Computed values

glassy InGaZnO4, O atom (neighbours Zn at 1.97 Å (which has 5 O), Zn at 2.00 Å (4 O), Zn at 2.05 Å (4 O), In at 2.07 Å (5 O); 2.44 Å from the defect) at interstitial H (charge -1; as H on metal; nearest metals Zn at 1.6 Å, Zn at 1.8 Å, In at 2.7 Å, In at 2.7 Å and Zn at 3.2 Å) by r2SCAN (remark: not checked against measurements; a learned potential made the glass; usually not the lowest form at this charge; includes a lasting rearrangement of the glass; without the cell's charged background, about 0.2 eV higher per unit of positive charge; with the core hole its sign may differ) → initial-state O 1s binding-energy shift (relative to its element's mean in the defect-free film) -0.74 eV, initial-state O 1s binding-energy shift (relative to the same atom without the defect) -0.66 eV